Compound, Case, Theory, Remark, Harmonic frequency ω [cm⁻¹]
α-cristobalite SiO2(101) with 4.9 single silanols per nm², "band of the bend of OH bonded to Si (mixed with the Si-O stretch of OH bonded to Si; one mode per cell) at the reacting site after the step O-MoCl4* + H2S → O-MoCl3(SH)* + HCl (earlier: MoCl5 binds at O-H and loses Cl as HCl), 1.6 nm² cell", r2SCAN+rVV10, such values missed their lab check in r2SCAN+rVV10; the product may have lower forms, 994